First-principles data

SevenNet-0 (machine-learned potential) gives S replacing P in PdWP2 (space group #194) (1 of 16 replaced) a substitution energy of -0.11 eV.